First-principles data

At the DFT-r2SCAN level, the half-Heusler ThRhSb (100) surface (remark: may be polar) shows a surface energy of 1.23 J/m².
At the DFT-r2SCAN level, the triclinic MgNb$_4$O$_{10}$ (001) surface (P1) (remark: may be polar) shows a surface energy of 1.25 J/m².
At the DFT-r2SCAN level, the tetragonal PrFeGe$_3$ (111) surface (I4mm) shows a surface energy of 1.08 J/m².
According to DFT-r2SCAN, the (201) surface of Sm3NbO7 (Cmcm) has a surface energy of 1.23 J/m².
According to DFT-PBEsol, the (151) surface of Sc2Ir3Al (Cmmm) has a surface energy of 2.24 J/m².
At the DFT-r2SCAN level, the orthorhombic CaAgSb (101) surface (Pnma) shows a surface energy of 0.73 J/m².
According to DFT-r2SCAN, the orthorhombic ZrFeCo (103) surface (Imma) has a surface energy of 2.31 J/m².
At the DFT-r2SCAN level, the (01-15) surface of Sr4Ti3Nb2O15 (R-3m) shows a surface energy of 1.10 J/m².
According to DFT-r2SCAN, the (001) surface of Mn5Co6Al (Cmmm) has a surface energy of 2.30 J/m².
According to DFT-r2SCAN, the (112) surface of CdGa2SnN4 (I-42m) (remark: may be polar) has a surface energy of 1.66 J/m².
According to DFT-r2SCAN, the hexagonal Zr$_5$Sn$_3$N (21$\bar{3}$0) surface (P6$_3$/mcm) has a surface energy of 1.56 J/m².
At the DFT-r2SCAN level, the zincblende MgSe (211) surface (F$\bar{4}$3m) shows a surface energy of 0.71 J/m².
At the DFT-r2SCAN level, the triclinic Mg$_4$ZrTi$_5$O$_{16}$ (001) surface (P1) (remark: may be polar) shows a surface energy of 1.11 J/m².
At the DFT-r2SCAN level, the (11-20) surface of SnNb(PO4)3 (R3c) shows a surface energy of 1.44 J/m².
At the r²SCAN+rVV10 level, the cubic TiMoTc$_2$ (311) surface (Fm$\bar{3}$m) shows a surface energy of 3.67 J/m².
According to DFT-r2SCAN, the (021) surface of Al10Ge2O19 (Cmc21) has a surface energy of 1.25 J/m².
According to DFT-r2SCAN, the orthorhombic MnFeCo$_2$P$_2$ (121) surface (Pmc2$_1$) has a surface energy of 1.74 J/m².
At the r²SCAN+rVV10 level, the hexagonal Cs$_6$K$_3$AlSb$_4$ (10$\bar{1}$2) surface (P6$_3$/mmc) (remark: may be polar) shows a surface energy of 0.32 J/m².
According to DFT-r2SCAN, the (114) surface of Al2TeSe2 (I41md) (remark: may be polar) has a surface energy of 0.58 J/m².
At the DFT-r2SCAN level, the orthorhombic TiW$_3$ (012) surface (Immm) shows a surface energy of 3.51 J/m².
According to DFT-r2SCAN, the (011) surface plane of PrCuS2 (P21/c) has a surface energy of 0.59 J/m².
According to DFT-r2SCAN, the (105) surface of BaLa4Ag5 (P4/mmm) has a surface energy of 0.77 J/m².
According to DFT-r2SCAN, the orthorhombic Fe$_2$Co$_5$Ga (041) surface (Pbam) has a surface energy of 2.05 J/m².
At the r²SCAN+rVV10 level, the monoclinic MgSO$_4$·H$_2$O (011) surface (C2/c) shows a surface energy of 0.66 J/m².